First-principles data

| compound | space group | observed | method | formation energy per atom [eV per atom] |
|---|---|---|---|---|
| As1 P1 | Cmc2_1 | - | r2SCAN+D4 | 0.04 |
| Ba1 O5 Pt1 Sm2 | P4/mbm | - | r²SCAN | -2.92 |
| Hf3 Lu2 O12 Sc2 | P-1 | - | r²SCAN | -3.83 |
| HgGeS | Pmn21 | - | r2SCAN+rVV10 | -0.14 |
| tungsten trioxide (WO3) | P2_1/c | WO3 (monoclinic, P21/c): formation enthalpy = -842.7 kJ/mol (298 K) | r2SCANh | -2.27 |
| ZnNi3O2(SeO3)2 | R-3m | - | r2SCAN+U | -1.10 |
| Ga3 In2 O7 | R-3m | - | r²SCAN | -1.84 |
| AlTi4N5 | P3m1 | - | r²SCAN | -1.75 |
| Ba2CoB6O12 | R-3 | - | r2SCAN+U | -2.76 |
| Y2ScS3 | P63/mmc | - | r²SCAN | -2.17 |
| Ag2 B1 Ga1 O4 | I-4 | - | r²SCAN | -1.48 |
| Gd7 O48 Sc1 W12 | R3 | - | HSE | -2.67 |
| B4 Ca1 Re4 | P4_2/n | - | GGA-PBEsol | -0.30 |
| Tl2Ba2Pb2Mg3Ge4S16 | I-42d | - | HSE | -0.99 |
| Mg1 Sc1 Zn2 | Fm-3m | - | r²SCAN | -0.34 |
| barium hexafluorostannate (BaSnF6) | R-3 | - | r²SCAN | -3.37 |
| Ag1 Sc1 Te2 | P-3m1 | - | r2SCAN+rVV10 | -0.93 |
| As12 Ca1 Ga4 K3 Mn12 Na3 Te4 | P-3m1 | - | r²SCAN | -0.61 |
| Ag2 Al1 | Cmcm | - | r2SCAN+rVV10 | -0.05 |
| Cs1 Nb2 O6 | Fd-3m | - | r²SCAN | -2.56 |
| As1 Ta9 | Cmcm | - | r2SCAN+rVV10 | -0.15 |
| V2GaB | P63/mmc | - | GGA-PBEsol | -0.40 |
| Ga2 Ge2 S7 | Cmc2_1 | - | r²SCAN | -0.57 |
| Li1 Na1 S3 Sc1 Se1 Y1 | R3m | - | r²SCAN | -2.02 |